Formula & System & Method & Remark & Longitudinal surface stress along the 5.29 Å edge of the surface cell (negative if compressive) [N/m] & in-plane surface stress normal to the 5.29 Å lattice vector (positive = tensile) [N/m] & Unsigned shear surface stress along the cell's 5.29 Å side [N/m] \\
\hline
unsupported (110) nanosheet comprising 16 cationic layers of m-ZrO₂ (P21/c) & bare & r2SCAN+rVV10 & not checked against measurements & -2.61 & 1.56 & 0.26 \\